DFT results

α-cristobalite SiO<sub>2</sub>(101) slab with single (Q3) silanols at a coverage of 4.9 nm⁻², C atom (in C5H14InO; bonded to 3 H and In; one of 2 alike) of reacted InMe2(OiPr) (turned into C5H14InO (with H from the slab, on O)), surface coverage 0.61 nm⁻² by PBEsol ΔSCF on r²SCAN+rVV10 geometries (remark: its lab check passed, but had no case like this; other products may be lower) => C 1s binding energy (referenced to the vacuum level of the adsorbate-free surface, calibrated to one measured line) 289.60 eV
product-side complex on the gas-phase abstraction pathway from TiI₄ + H to TiI₃ + HI, total electron spin 1/2 by r²SCAN-D4//ωB97X-D3(BJ) (remark: not checked against measurements) => H<sub>rel</sub> (298 K, separated reactants as zero) -70.7 kJ mol⁻¹
zincblende Ge<sub>0.5</sub>Si<sub>0.5</sub>, interstitial Li atom by DD-RSH-CAM (remark: a lower state may be missing; this method missed its lab check) => maximum stable charge state, q<sub>max</sub> 1 e, minimum stable charge q<sub>min</sub> 0.00 e
amorphous mixed oxide of indium, gallium and zinc in the atomic proportions 3:1:1, O atom (bonded to 2 In and 2 Ga; 3.41 Å from the defect) at interstitial H (charge +1; as a hydroxyl; nearest metals Ga at 2.5 Å, Zn at 2.6 Å, In at 2.7 Å, In at 2.9 Å and In at 3.1 Å) by HSE06 on r²SCAN geometries (remark: such values missed their lab check; a learned potential made the glass) => ¹⁷O quadrupolar coupling constant C_Q 1.14 MHz
amorphous indium gallium zinc oxide (In:Ga:Zn = 3:2:1 in atomic ratio) with interstitial hydrogen, independent structural model 5 with 174 atoms by HSE06 + transition-state theory with r²SCAN prefactors (remark: a learned potential made the glass; the activation energy is too high, to judge by measurements) => E<sub>a</sub> of defect diffusion in charge state +1, 100–400 °C 0.93 eV, common logarithm of the pre-exponential diffusion constant D₀ in cm² s⁻¹, charge state +1, 100 to 400 °C -2.2
polar orthorhombic ZrO<sub>2</sub> (space group Pca2_1) with 9.38% of the cations replaced by Sc and 9.38% by V, zero stress, single Zr<sub>26</sub>Sc<sub>3</sub>V<sub>3</sub>O<sub>64</sub> SQS, single domain, axis 1 ∥ long axis, axis 3 ∥ P (fluorite reference) by r²SCAN (remark: not checked against measurements) => piezoelectric coefficient e<sub>31</sub> -0.95 C m⁻², piezoelectric coefficient e<sub>32</sub> -0.91 C m⁻², piezoelectric coefficient e<sub>15</sub> -0.43 C m⁻², piezoelectric coefficient e<sub>24</sub> 0.45 C m⁻²
amorphous Ir65O35, melt-quenched by PBEsol (remark: its elements have begun to separate, so it may depend on the cell's size; a learned potential made the glass) => shortest O–O distance 2.26 angstrom, smallest distance between oxygen and iridium atoms 1.81 angstrom, shortest Ir–Ir distance 2.41 angstrom
clean Mo(110) surface, adsorbed product of the step WF6 → WF5* + F*, surface coverage 0.89 nm⁻² by r²SCAN on r²SCAN+rVV10 geometries (remark: the product may have lower forms) => post-adsorption work function φ 5.55 eV
N_O in a-Ga<sub>2</sub>O<sub>3</sub>, at an O site with original Ga–O bond lengths of 1.81, 1.89 and 1.90 Å by DD-PBE0 (remark: a learned potential made the glass; not checked against measurements, and a related check on crystals missed; a single hole may be bound too weakly; one site in one model) => (+/0) CTL below the CBM 1.93 eV, (0/-) CTL below the CBM 1.90 eV, (+/0) CTL above the VBM 3.03 eV, (0/-) CTL above the VBM 3.06 eV
XeF<sub>2</sub>/Rh(111), clean surface, coverage 1.01 per nm², reacted: split into Xe (on Rh) and 2 × F (on Rh), 2 Xe-F bonds opened by rev-vdW-DF2 (remark: the same calculation in r2SCAN+rVV10 missed its lab check) => reactive adsorption energy relative to the gas-phase molecule (negative = exothermic) -3.92 eV
interstitially incorporated O<sub>2</sub> molecule in amorphous InGaZnO<sub>4</sub> prepared by melt quenching at 270 K/ps, site next to a void, relaxing at q = 0 to triplet O<sub>2</sub> with no O–metal bonds, Fermi level at the CBM, referenced to gas-phase O<sub>2</sub> by r²SCAN (remark: a learned potential made the glass; not checked against measurements, and a related check on crystals missed; without dispersion; one site in one model) => charged-state formation energy (q = 0) -0.15 eV, charged-state formation energy (q = -1) -0.24 eV, charged-state formation energy (q = -2) -0.39 eV
In_5 on Si(100)-(2×1) fully terminated by H at one H per dimer atom, unreacted on the surface by PBEsol (remark: the same calculation in r2SCAN+rVV10 missed its lab check; a larger cell may hold a lower, longer shape; rests on an intact structure that is metastable against reacting with the surface; the flat form isn't level) => energy of the heaped or upright form less the flat-lying form 0.14 eV
8-formula-unit SrTiO<sub>3</sub> perovskite supercell with 4 Zr substituted for Ti, monoclinic Cc, single special quasirandom structure at zero stress, pseudocubic axes a ≤ b ≤ c by PBEsol on r²SCAN+rVV10 geometries (remark: not checked against measurements) => a-axis Born effective charge averaged over the Sr atoms 2.48 e, average Z*<sub>bb</sub>(Sr) 2.56 e, mean cc component of the Born effective charge tensor of Sr 2.56 e, a-axis Born effective charge averaged over the Ti atoms 6.33 e, average Z*<sub>bb</sub>(Ti) 6.05 e, mean cc component of the Born effective charge tensor of Ti 6.05 e
W in hcp Ru at the symmetric tilt grain boundary with boundary plane (11-24) and rotation axis [1-100], solute on the Ru site 2.6 Å away from the interface plane, boundary area of 0.65 nm² per solute atom by r²SCAN (remark: this method missed its lab check) => E<sub>seg</sub> vs. substitutional solute in bulk Ru (E<sub>seg</sub> < 0: segregation favored) -0.01 eV
Al<sub>2</sub>O<sub>3</sub> film on the In-terminated InP(001) substrate, Al atom (bonded to 4 O at 1.71 to 1.80 Å; 1.5 Å into the amorphous Al2O3 from the interface) in a stack by r²SCAN ΔSCF on HSE06 geometries (remark: atoms' shifts narrowly missed their lab check; one small model of the interface; the frozen core made Al's shifts 12% off in test molecules) => Al 2p CLS vs. mean BE inside a-Al<sub>2</sub>O<sub>3</sub> -0.60 eV
aqueous Ge(OH)<sub>2</sub>F-OGe(OH)<sub>3</sub> + HF<sub>2</sub>⁻ reaction (Ge–O cleavage, GeO<sub>2</sub> cluster model), 3 additional explicit H₂O, etchant at 1 mol L⁻¹, associative reaction path by ωB97M-V/SMD//B3LYP-D4 (remark: this method missed its lab check; in ωB97M-V/SMD it lies below a neighboring minimum, so is no barrier from that side) => ΔG(TS3, H transfer) vs. separated reactants at 25 °C -20.6 kJ mol⁻¹
clean Cu(111) surface, C atom (bonded to H, 2 C and Co; one of 5 alike) of intact adsorbed CoCp(CO)2, surface coverage 1.14 nm⁻² by PBEsol ΔSCF on r²SCAN+rVV10 geometries (remark: its lab check passed, but had no case like this) => C 1s BE (vs. E<sub>F</sub>, one-point calibration to experiment) 284.49 eV
hexagonal Ti (space group P6<sub>3</sub>/mmc), N<sub>i</sub> migration, fastest direction: [001] by RPBE + harmonic transition-state theory on rescaled r²SCAN geometries and vibrations (remark: the same calculation in r2SCAN missed its lab check on diffusivities) => log10 diffusivity (m²/s, T = 100 °C) -36.6, log10 diffusivity (m²/s, T = 400 °C) -22.9, log10 diffusivity (m²/s, T = 800 °C) -16.6, effective activation energy of diffusivity, −k<sub>B</sub> d(ln D)/d(1/T), at 400 °C 2.28 eV, log₁₀ of the diffusivity prefactor in m²/s at 400 °C -5.9
Hf<sub>2</sub>Si<sub>2</sub>O<sub>5</sub>N<sub>2</sub> glass, reaction Si-N + NH3 → Si-NH2 + H-N of one molecule with one Si-N bond, min. found across such bonds by PBE0-D3(BJ) on r²SCAN+rVV10 geometries (remark: the same calculation in r2SCAN+rVV10 missed its lab check on reaction energies; a learned potential made the glass; the search is unsure in glasses with a metal) => energy change on reaction, starting from the free gas and the gas-free glass (negative when favoured) -1.54 eV
reaction Ta((CH3)3CN)(N(CH3)2)3* + H* → Ta((CH3)3CN)(N(CH3)2)2* + HN(CH3)2* on Si-terminated TaSi2(10-12) by r²SCAN+rVV10//rev-vdW-DF2 (remark: the same calculation in rev-vdW-DF2 missed its lab check; the saddle is only one stage's, and another may be higher; DFT didn't follow the whole path) => E<sub>act</sub> vs. separately adsorbed reactants 1.51 eV
hydroxylated monoclinic ZrO2(-111), with 4.5 bridging OH per nm², N atom (in C6H4N3; bonded to N and C; accepting an H bond from O) of reacted benzotriazole (split into C6H4N3 (on Zr) and H (on O)), coverage 0.75 per nm² by r²SCAN+rVV10 (remark: other products may be lower) => N-N bond distance 1.32 angstrom, bond length d(N-C) 1.36 angstrom, H···A hydrogen-bond length (accepted from O) 1.67 angstrom, height z (z = 0 at the top heavy atom of the adsorbate-free surface) 1.5 angstrom
scandium-doped Hf<sub>0.5</sub>Zr<sub>0.5</sub>O<sub>2</sub> in the polar Pca2_1 phase, Sc on 6.25% of cation sites with compensating V_O on 1.56% of O sites, (001) film, -3% biaxial strain, Hf<sub>15</sub>Zr<sub>15</sub>Sc<sub>2</sub>O<sub>63</sub> SQS cell, homogeneous polarization switching via the tetragonal phase by PBEsol (remark: the same calculation in r2SCAN+rVV10 missed its lab check; real films switch at far lower fields) => ideal coercive field from the steepest point of the switching energy profile, forward 10.9 MV/cm, intrinsic coercive field from the maximum slope of the switching path, backward 10.6 MV/cm
cubic SiC (space group F-43m), shifted (110) antiphase boundary, translation state displaced in-plane from the ideal structure, recurring with a period of 30 Å by TASK on r²SCAN geometries (remark: not checked against measurements; a shift away from the gap comes only from the repetition; not converged with the faults' spacing) => theoretical narrowing of the energy gap E<sub>g</sub> 0.077 eV, valence band edge shift with respect to the perfect crystal 0.162 eV, CBM shift relative to the perfect crystal 0.085 eV
HCHO on the bare (101) surface of anatase TiO<sub>2</sub>, associative (non-dissociative) adsorption at 0.86 nm⁻² by RPBE-D3//r²SCAN+rVV10 => adsorbate binding energy E<sub>b</sub> (more negative = stronger binding) -0.54 eV
FeSi-type RuSi (space group P2<sub>1</sub>3), F atom occupying a Si lattice site by HSE06 (remark: a further charge may be stable; this method missed its lab check) => maximum stable charge state, q<sub>max</sub> 1 e, minimum stable charge q<sub>min</sub> -1 e
cubic Sc2O3 (space group Ia-3), N on O's site next to a vacancy of O, charge +1, atom: N with 4 Sc at 1.99 to 2.29 Å, part of the defect by r²SCAN ΔSCF (remark: such values missed their lab check) => N 1s core-level binding energy shift relative to substitutional N on the O site in charge state -1 0.80 eV, initial-state component of the N 1s XPS chemical shift, referenced to nitrogen substituting for oxygen in the -1 charge state 0.95 eV, N 1s XPS shift due to final-state effects (referenced to nitrogen substituting for oxygen in the -1 charge state) -0.15 eV
gaseous GeEt4 by PBE0-D3(BJ) => interatomic distance between the central germanium atom and the carbon atom of the ligand 1.962 angstrom, partial charge on the central Ge from IAO population analysis 0.96 e, QTAIM charge on the central Ge 1.56 e
the aqueous oxidation of the Ga-N bond of Ga(OH)2(H2O)-NH2 (a cluster model of GaN) by H2O2, 3 further explicit waters, etchant at 1 mol/L, multistep oxidation by ωB97M-V/SMD//B3LYP-D4 (remark: this method missed its lab check; probably too high, as this functional overestimates saddles with a long O-O bond; includes the metal's uptake of water; the metal may hold too few waters) => ΔG‡ of TS2 measured from the separated reactants at 25 °C (N–O formation with Ga–N and O–O scission and H transfer) 162.2 kJ mol⁻¹
clean Ru(0001) vs. SiOCH modelled as methylated a-SiO<sub>2</sub> with 2.8 Si-CH<sub>3</sub>/nm² and 1.4 OH/nm², initial uptake of tricarbonyl(1,3-cyclohexadiene)ruthenium with no inhibitor, precursor supplied at 10 Pa by transition-state theory on optB88-vdW//r²SCAN+rVV10 (no better than guessing on published processes) (remark: r2SCAN+rVV10 missed its lab check on sticking probabilities; first steps on ideal surfaces, not a film's selectivity; one patch of a glass that a learned potential made; the limits are for a further step that takes 1 s or no time; the slab may have a lower form; this approach missed its lab check on selectivity; uptake on Ru(0001) may be too high) => minimum log10 ratio of the uptake rate on Ru(0001) to that on SiOCH at 150 °C 11.7, minimum log10 ratio of the uptake rate on Ru(0001) to that on SiOCH at 250 °C 10.7, minimum log10 ratio of the uptake rate on Ru(0001) to that on SiOCH at 350 °C 10.0, orders of magnitude by which uptake on Ru(0001) is faster than on SiOCH at 150 °C, upper limit 13.3, orders of magnitude by which uptake on Ru(0001) is faster than on SiOCH at 250 °C, upper limit 12.6, orders of magnitude by which uptake on Ru(0001) is faster than on SiOCH at 350 °C, upper limit 11.4
the reaction SiIOCH3* → CH3O* + SiI* on Si-terminated NbSi2(10-12) by harmonic transition-state theory on RPBE//rev-vdW-DF2 (remark: a pose with a barely broken bond is lower; the barrier may be too low, as DFT didn't follow the whole path) => log₁₀(k_−1/s⁻¹), reverse step, per site with θ = 1 for each reacting adsorbate, T = 300 °C 5.1
gas-phase dissociative ionization e⁻ + Mo(iPr)F5 → Mo(iPr)F4 + F⁺ + 2 e⁻ by ωB97M-V//ωB97X-D3(BJ) (remark: not checked against measurements) => thermodynamic energy threshold E<sub>thr</sub> at 0 K 20.69 eV
Zn<sub>2</sub>SiO<sub>4</sub> glass, reaction Zn-O + H2O → Zn-OH + H-O of one molecule with one Zn-O bond, averaged over 3 representative bonds by r²SCAN on r²SCAN+rVV10 geometries (remark: barely checked against measurements; a learned potential made the glass; probably about 0.2 eV too low, to judge by coupled cluster on molecules; the search is unsure in glasses with a metal; many such bonds gave no path; at some sites the attacked bond doesn't fully break; a higher saddle may lie on the way; at some sites a higher saddle may lie on the way; at some sites it includes a lasting rearrangement of the glass) => E(TS) − E(free molecule) − E(empty glass) 1.25 eV